Simulation summary

Calculations on ScCl$_3$/Al(CH$_3$)$_2$Cl/H$_2$ thermal ALD of Al$_3$Sc (dosed in that order) on Al/Sc-terminated Al$_3$Sc(111) (doses: 10 Pa for 2 s then 100 Pa for 10 s then 100 Pa for 10 s, with 5 s purges) with a mean-field microkinetic model on RPBE//rev-vdW-DF2 (worse than guessing on published processes) (remark: this model missed its lab check; saturation is unsure, as dense layers rebuild the surface; no growth of Al3Sc, with solid C favoured; that may be false, as this functional puts deposition too far uphill; not yet steady) yield a net Al loading per cycle at T = 200 °C of -0.15 atoms/nm² and a net Sc loading per cycle at T = 200 °C of -0.052 atoms/nm².
Calculations on thermal ALD of CuAl2 on Al-terminated θ-CuAl2(001) from [Cu(Me-amd)]2, then Al(C2H5)3 (doses: 10 Pa for 2 s then 100 Pa for 10 s, with 5 s purges, Me-amd: N,N'-dimethylacetamidinate) with a mean-field microkinetic model on rev-vdW-DF2 (worse than guessing on published processes) (remark: this model missed its lab check; growth from the precursor alone may be false; the precursor already loosens a ligand as it lands; the model has no sink for the precursor's carbon, so any that stays limits growth; saturation is unsure, as dense layers rebuild the surface; no growth of CuAl2, with solid AlN favoured; that may be false, as this functional puts deposition too far uphill) yield a net Al loading per cycle at T = 100 °C of 0.00 atoms/nm² and a net Cu loading per cycle at T = 100 °C of 0.00 atoms/nm².
Calculations on thermal atomic layer deposition of CoAl from CoH(PF$_3$)$_4$ followed by Al(C$_2$H$_5$)$_3$ on the mixed Al/Co-terminated CoAl(110) surface (doses: 10 Pa for 2 s then 100 Pa for 10 s, with 5 s purges) with a mean-field microkinetic model on r2SCAN+rVV10//rev-vdW-DF2 (worse than guessing on published processes) (remark: this model missed its lab check; growth from the precursor alone may be false; the slab's lower magnetic state isn't used; no growth of CoAl, with solid C favoured; that may be false, as this functional puts deposition too far uphill) yield a net Al loading per cycle at T = 100 °C of 0.00 atoms/nm² and a net Co loading per cycle at T = 100 °C of 0.00 atoms/nm².
With a mean-field microkinetic model on rev-vdW-DF2 (worse than guessing on published processes), we obtain for thermal ALD of TiAl on Al-terminated γ-TiAl(110) from Ti(N(CH3)2)4, then AlH3(N(CH3)3) (doses: 10 Pa for 2 s then 100 Pa for 10 s, with 5 s purges) (remark: this model missed its lab check; the model has no sink for the precursor's carbon, so any that stays limits growth; some by-products' volatility is assumed; saturation is unsure, as dense layers rebuild the surface; no growth of TiAl, with solid AlN favoured; that may be false, as this functional puts deposition too far uphill; the co-reactant alone keeps depositing its own metal; not yet steady; a gap in growth may be false, as a full layer can jam in the model) a net Al loading per cycle at T = 300 °C of 0.00 atoms/nm² and a net Ti loading per cycle at T = 300 °C of 0.0072 atoms/nm².
With a mean-field microkinetic model on RPBE//rev-vdW-DF2 (worse than guessing on published processes), we obtain for thermal ALD of NiAl on Al/Ni-terminated NiAl(110) from Ni(iPr-dad)2, then AlH(CH3)2 (doses: 10 Pa for 2 s then 100 Pa for 10 s, with 5 s purges, iPr-dad: 1,4-diisopropyl-1,4-diazabutadiene) (remark: this model missed its lab check; the model has no sink for the precursor's carbon, so any that stays limits growth; saturation is unsure, as dense layers rebuild the surface; no growth of NiAl, with solid C favoured; that may be false, as this functional puts deposition too far uphill) a net Al loading per cycle at T = 100 °C of 0.00 atoms/nm², a net Ni loading per cycle at T = 100 °C of 0.00 atoms/nm², a net Al loading per cycle at T = 200 °C of 0.00 atoms/nm² and a net Ni loading per cycle at T = 200 °C of 0.00 atoms/nm².
With a mean-field microkinetic model on rev-vdW-DF2 (worse than guessing on published processes), we obtain for thermal atomic layer deposition of RhAl on the Al/Rh-terminated RhAl(110) surface with Rh(acac)(CO)$_2$ followed by AlI$_3$ and then H$_2$ (doses: 10 Pa for 2 s then 100 Pa for 10 s then 100 Pa for 10 s, with 5 s purges, acac: acetylacetonate) (remark: this model missed its lab check; the model has no sink for the precursor's carbon, so any that stays limits growth; saturation is unsure, as dense layers rebuild the surface; no growth of RhAl, with solid Al2O3 favoured; that may be false, as this functional puts deposition too far uphill; not yet steady) a net Al loading per cycle at T = 100 °C of 0.079 atoms/nm² and a net Rh loading per cycle at T = 100 °C of 0.057 atoms/nm².
Calculations on thermal ALD of IrAl on Al/Ir-terminated IrAl(110) from IrCp(CO)2, then AlH(CH3)2 (doses: 10 Pa for 2 s then 100 Pa for 10 s, with 5 s purges) with a mean-field microkinetic model on RPBE//rev-vdW-DF2 (worse than guessing on published processes) (remark: this model missed its lab check; the model has no sink for the precursor's carbon, so any that stays limits growth; the cycles deposit an excess of the co-reactant's metal, with solid C favoured; the co-reactant alone keeps depositing its own metal) yield a net Al loading per cycle at T = 400 °C of 1.2 atoms/nm² and a net Ir loading per cycle at T = 400 °C of 0.00 atoms/nm².
With a mean-field microkinetic model on optB88-vdW//rev-vdW-DF2 (worse than guessing on published processes), we obtain for thermal ALD of Al3Ta on Al-terminated Al3Ta(110) from Ta((CH3)3CN)(N(CH3)2)3, then AlH(CH3)2 (doses: 10 Pa for 2 s then 100 Pa for 10 s, with 5 s purges) (remark: this model missed its lab check; growth from the precursor alone may be false; the model has no sink for the precursor's carbon, so any that stays limits growth; some by-products' volatility is assumed; no growth of Al3Ta, with solid AlN favoured; that may be false, as this functional puts deposition too far uphill) a net Al loading per cycle at T = 100 °C of 0.00 atoms/nm² and a net Ta loading per cycle at T = 100 °C of 0.00 atoms/nm².
With a mean-field microkinetic model on rev-vdW-DF2 (worse than guessing on published processes), we obtain for thermal ALD of RuAl on Al-terminated RuAl(100) from RuCl4, then AlH(CH3)2 (doses: 10 Pa for 2 s then 100 Pa for 10 s, with 5 s purges) (remark: this model missed its lab check; growth from the precursor alone may be false; self-limited growth, off the film's composition, with solid C favoured) a net Al loading per cycle at T = 100 °C of 0.00 atoms/nm², a net Ru loading per cycle at T = 100 °C of 3.4 atoms/nm², a net Al loading per cycle at T = 200 °C of 1.6 atoms/nm² and a net Ru loading per cycle at T = 200 °C of 4.4 atoms/nm².